Computed values

Calculations on H-decorated O vacancy near the interface of amorphous La2O3 on amorphous SiO2 (depth in a-La2O3 = 1.8 Å, relative to interface 1) with hybrid DFT (HSE06) (remark: one site in one model; this method missed its lab check) yield an isotropic HFCC (139La) of the atom with the largest spin population, charge state 0 of 131.1 MHz.